First-principles data

Task: estimate the rigid-ion Morse (force field) result for SrCaTi2O6 in I-42m (remark: doubtful: the cell and its end members may not have kept one structure).
Answer: mixing enthalpy with respect to I4/mcm CaTiO$_3$ and I4/mcm SrTiO$_3$ 12.34 meV atom⁻¹